Q: What does hybrid DFT (HSE06) give for Zr-site Rh in m-ZrO2 (charge 0, spin 1/2, about C1 symmetry, nucleus: O with 1 Rh at 1.97 Å and 2 Zr at 2.17 to 2.21 Å, 1.97 Å from the atom with the most spin)?
A: The ¹⁷O HFC principal value Aii (lowest in magnitude) is 8.28 MHz, the intermediate-magnitude principal value of the ¹⁷O hyperfine tensor is 10.7 MHz, the largest-magnitude principal value of the ¹⁷O hyperfine tensor is -44.4 MHz and the core spin-polarisation contribution to A_iso(¹⁷O) is 13.7 MHz.

Q: What does hybrid DFT (HSE06) give for the complex formed by Hf-site W and Hf-site Al in monoclinic HfO2 [P2_1/c, monoclinic] (charge 0, spin 1/2, about C1 symmetry, nucleus: O with 1 W at 1.99 Å and 2 Hf at 2.09 to 2.15 Å, 1.99 Å from the atom with the most spin)?
A: The ¹⁷O HFC principal value Aii (lowest in magnitude) is 2.97 MHz, the intermediate-magnitude principal value of the ¹⁷O hyperfine tensor is 4.46 MHz, the largest-magnitude principal value of the ¹⁷O hyperfine tensor is -10.3 MHz and the core spin-polarisation contribution to A_iso(¹⁷O) is 1.72 MHz.